DFT results

germanium, N at a substitutional site, net charge -1 e by GGA-PBEsol (remark: from a small supercell, whose images affect the defect strongly) => separation between the nitrogen atom and each of its 4 nearest germanium atoms 2.13 Å
SiBr4 adsorbate on the clean (111) surface of copper, adsorbed without dissociation, 1.14/nm² by r2SCAN+rVV10 (remark: at best metastable, as a reacted form is lower in r2SCAN+rVV10) => shortest bond from adsorbate Br to surface Cu 3.06 Å, largest change in Br–Si bond distance upon adsorption 0.012 Å
an extra Na atom in amorphous Ta75Si25, relaxed from the largest voids, mean over sites by RPBE on r2SCAN geometries (remark: the same calculation in r2SCAN missed its lab check; a learned potential made the glass; single hops understate the barrier to diffusion) => activation energy of the lowest-barrier elementary jump 1.02 eV, solution energy at the transition state of the lowest-barrier hop (bulk Na reference) 5.13 eV
N_O in a-In2O3, charge +1, as N bonded to an O, with O bonded to In at 2.09 Å, and N bonded to In at 2.07 Å, In at 2.17 Å, In at 2.31 Å by r²SCAN (remark: a learned potential made the glass) => length of the O–N bond 1.497 Å, harmonic frequency of the defect's highest localized mode with the host clamped 786 cm⁻¹, Bader charge on that O atom -0.83 e, Bader charge on that N atom -0.86 e
bare, unpassivated (0001) surface of the α polymorph of Al2O3, C atom (bonded to 3 H and C; C-C 1.55 Å; one of 3 alike) of intact adsorbed W(NtBu)2(NMe2)2, θ = 0.73 nm⁻² by r2SCAN ΔSCF on r2SCAN+rVV10 geometries (remark: not checked against measurements) => core-level C 1s binding-energy shift (relative to C bonded to 3 H and C in gaseous W(NtBu)2(NMe2)2) 0.90 eV, initial-state part of the C 1s shift (relative to C bonded to 3 H and C in gaseous W(NtBu)2(NMe2)2) 1.69 eV, final-state (screening) part of the C 1s shift (relative to C bonded to 3 H and C in gaseous W(NtBu)2(NMe2)2) -0.79 eV
Si(111), with one F on each top Si atom, etch step (*Si)SiF3 → *SiF + SiF2(g) (SiF2 leaving; once the site has reacted with 2 F2), 1.15 nm² cell by transition-state theory on rev-vdW-DF2//r2SCAN+rVV10 (remark: r2SCAN+rVV10 missed its lab check on barriers; an adsorbed atom starts beneath the surface; the products lie above the transition state; the saddle may be that of another motion) => base-10 logarithm of the rate constant over the barrier, in s⁻¹, at 25 °C -14.8, base-10 logarithm of the rate constant over the barrier, in s⁻¹, at 250 °C -2.7, base-10 logarithm of the rate constant over the barrier, in s⁻¹, at 600 °C 3.8
Ga2O3 with an amorphous structure, O atom (bonded to 3 Ga; 3.72 Å from the defect) at an O vacancy holding one H (charge -1; as H on metal; the missing O was bonded to 3 Ga; nearest metals Ga at 1.7 Å, Ga at 1.9 Å, Ga at 2.2 Å, Ga at 2.7 Å and Ga at 3.2 Å) by r²SCAN (remark: such values missed their lab check; a learned potential made the glass; metals trap two of the electrons, and in HSE06 such forms are almost never as stable as charge +1) => C_Q(¹⁷O) 7.39 MHz, quadrupole asymmetry parameter η 0.28
oxygen vacancy (V_O) in amorphous indium gallium zinc oxide with In:Ga:Zn = 2:1:3, average over sites by HISS (remark: a learned potential made the glass; not checked against measurements) => lowest single-hop vacancy migration barrier, charge +2 0.60 eV
amorphous gallium zinc oxide with an atomic Ga:Zn ratio of 5:1, H atom (neighbours Zn at 1.64 Å (which has 3 O); nearest O at 2.26 and 2.38 Å; H at 2.12 Å) with the most spin in its sphere at an O vacancy holding two H (charge +1; as two H on metals; the missing O was bonded to 2 Ga and 2 Zn; nearest metals Ga at 2.0 Å, Zn at 2.0 Å, Zn at 2.3 Å, Ga at 2.4 Å and Ga at 3.3 Å) by HSE06 on r2SCAN geometries (remark: a learned potential made the glass; this form is never the stable one in HSE06) => ¹H isotropic hyperfine coupling constant 885 MHz, principal value of A(¹H) with the smallest magnitude 882 MHz, principal value of A(¹H) with the second-largest magnitude 886 MHz, A_max(¹H) (hyperfine principal value of largest magnitude) 888 MHz
amorphous InGaZnO4 with 6.9 OH per nm², bis(ethylcyclopentadienyl)ruthenium adsorbed on a full inhibitor layer of (dimethylamino)trimethylsilane (bound by SiMe3(NMe2) + H* → SiC3H9* + C2H7N; 3.4 per nm²), less one molecule per cell,, 1.16 nm² cell by HSE06-D3(BJ)//r2SCAN+rVV10 (remark: not checked against measurements; one patch of a glass that a learned potential made; the slab has a lower form) => energy change on adsorption of the intact molecule (negative if bound) -0.80 eV
h-boron nitride (P63/mmc), vanadium substituting for B by r2SCAN+rVV10 => vanadium Bader net charge at a total defect charge of +2 2.00 e, vanadium Bader net charge at a total defect charge of +1 1.86 e, vanadium Bader net charge at a total defect charge of 0 1.66 e, vanadium Bader net charge at a total defect charge of -1 1.46 e
4H-carborundum, N substituting for C next to F substituting for C, 4H polytype, charge +1, spin 1/2, on the hexagonal site of C and the quasi-cubic site of C, about C1 symmetry, nucleus: C with 4 Si at 1.86 to 1.90 Å, 1.86 Å from the atom with the most spin by PBEsol on HSE06 geometries (remark: this charge is never the stable one) => A_iso(¹³C) 27.6 MHz, dipolar ¹³C hyperfine coupling constant T (A∥ = a_iso + 2T) 3.71 MHz, spin density integrated over the atom's Voronoi cell 0.051 electrons
SiH2I2* dissociation to SiHI2* + H* over Si-precovered, Si-terminated tetragonal MoSi2(112) (16.9 adatoms/nm²), in-plane cell area 1.24 nm² by rev-vdW-DF2 (remark: not checked against measurements; the surface itself rearranges; the layer rearranges into a lower form than its reference; the layer has a lower arrangement that the search missed) => ΔEr (each adsorbed species calculated separately) -1.38 eV
clean molybdenum (110) surface, reaction MoO2Cl2 → MoO2Cl* + Cl* at a full inhibitor layer of butanal (bound by butanal → C4H7O* + ½ H2; 5.9 per nm²), less one molecule per cell,, 1.54 nm² slab cell, gas phase at 10 Pa by transition-state theory on r2SCAN+rVV10 (remark: not checked against measurements; from a constrained structure, not a true saddle; the adsorbed precursor is ionized, so this holds only at about one per cell; the product can fall back, so it assumes a further step that takes 1 s; the top may be a constrained point on the way into the layer; with estimated vibrations) => base-10 logarithm of the per-site net rate in s⁻¹ at 250 °C, assuming no competing reactions -3.2, base-10 logarithm of the per-site net rate in s⁻¹ at 400 °C, assuming no competing reactions -5.7, base-10 logarithm of the per-site net rate in s⁻¹ at 550 °C, assuming no competing reactions -7.2
α-quartz SiO2(10-10) with 7.6 vicinal silanols per nm², Cl atom (in Cl3Hf; bonded to Hf; accepting an H bond from O; one of 3 alike) of the adsorbed product of the step O-H* + HfCl4 → O-HfCl3* + HCl, coverage 0.76 per nm² by HSE06 ΔSCF on r2SCAN+rVV10 geometries (remark: its lab check passed, but had no case like this; the product may have lower forms) => Cl 2p3/2 BE (vs. E_vac of the adsorbate-free surface, one-point calibration to experiment) 204.54 eV
monoclinic (P21/c) Hf0.5Zr0.5O2 with Ce on 9.38% of the cation sites, stress-free, one quasi-random Zr15Hf14Ce3O64 cell by r2SCAN+rVV10 => ECN of O 3.4, mean interatomic distance from O to its bonded neighbors 2.148 Å
Y3Cu4Ge4 (Immm), r2SCAN-relaxed structure, a < b < c by r2SCAN + SOC + Boltzmann transport with a constant mean free path (remark: the same calculation in r2SCAN missed its lab check; so anisotropic that a polycrystal's value can lie far from the mean) => Hall carrier density at 295 K from the absolute value of the average Hall coefficient 0.730 ×10²² cm⁻³, Hall-effect mobility at 295 K per nm of carrier mean free path 2.81 cm²/Vs
adsorbate-free (111) surface of CoSi2 with Si/Co/Si as its top three atomic layers, surface Co atom (bonded to 7 Si, and to Br of the adsorbate; 0.5 Å below the adsorbate-free surface's top heavy atom; one of 2 alike) beside reacted Br2 (split into 2 × Br (on Co and Si)), θ = 0.91 nm⁻² by PBEsol ΔSCF on r2SCAN+rVV10 geometries (remark: its lab check passed, but had no case like this; its calibration, in a metal, may not carry over; other products may be lower) => EB(Co 2p3/2) (EF = 0, calibrated to one experimental line) 778.30 eV
m-Hf0.5Zr0.5O2 (space group P21/c) with substitutional Y at 3.12% and Ga at 3.12% of cation sites plus charge-compensating vacancies at 1.56% of O sites, fully relaxed, single Hf15Zr15YGaO63 SQS by HSE06 on r2SCAN+rVV10 geometries (remark: not checked against measurements) => calculated VBM–CBM gap (counting any defect levels) 5.2 eV
Ca5Au2 (C2/c), r2SCAN-relaxed structure, b < c < a by GGA-PBEsol => resistivity scaling figure of merit ρλ (constant-λ approximation, from orientation-averaged σ) 22.9 ×10⁻¹⁶ Ω m²
PtAl (P213) by PBEsol on rescaled r2SCAN geometries (remark: not checked against measurements) => bulk ballistic conductance per unit area along [110] at 300 K 0.203 ×10¹⁵ S/m²
the reactant complex of the gas-phase oxidative addition Ir(Me-amd)(CO) + NH3 → IrH(Me-amd)(NH2)(CO), singlet; Me-amd: N,N'-dimethylacetamidinate by ωB97M-V//ωB97X-D3(BJ) (remark: not checked against measurements) => ΔH_298 with respect to the isolated reactants -162.2 kJ mol⁻¹
excess hydrogen atom in a-Ti37Al27C36, one simulation box, in the deepest energy well, surrounded by Ti at 1.92, 1.94, 1.98 and 2.42 Å by r²SCAN (remark: a learned potential made the glass) => Bader charge QB of hydrogen -0.68 e, partial atomic volume Ω_H (rough estimate) 1.4 Å³, maximum atomic displacement in the host (occurring for Al) 0.19 Å
monoclinic zirconium(IV) oxide (P21/c), F substituting for O, threefold-coordinated O site, +1 charge state, free-carrier scattering neglected, defect concentration 1×10²⁰ cm⁻³, directionally averaged by r2SCAN + T-matrix and Boltzmann transport (remark: this method missed its lab check on dopants that give free carriers; the defect's scattering is probably a little low; the host's anharmonic force constants fit less well than usual) => relative lowering of the 300 K lattice thermal conductivity 3.3 %, additional thermal resistivity at 300 K 3.2 m K/kW